crystal	symmetry	measured	theory	remark	largest site-resolved magnetic moment [μ_B]	μ_0M_s [T]	lowest energy among non-FM spin configurations, referenced to FM [meV per magnetic atom]
Na4CuO4	I4/m	-	r²SCAN	the magnetic order is undecided	0.23	0.10	1
LiMnCrF6	P321	LiMnCrF6 (phase not stated): saturation moment per atom 0.456 μB (4.2 K)	r2SCAN+U	-	4.24	0.45	-4